Calculated properties

formula & system & theory & mean bond length from Mg to the ligand's phosphoryl O [Å] & mean bond length from Mg to water [Å] & number of hydrogen bonds donated to the outer waters & number of hydrogen bonds accepted from the outer waters \\
\hline
[Mg(C$_{2}$H$_{6}$O$_{7}$P$_{2}$)(H$_{2}$O)$_{4}$](aq) & octahedral, singlet, ligand bound by 2 phosphoryl O, protonated at alcohol O and phosphoryl O ×2; ligand, in any protonation state: 1-hydroxyethane-1,1-diphosphonate & B3LYP-D4/C-PCM with 12 explicit outer waters & 2.070 & 2.111 & 7 & 9 \\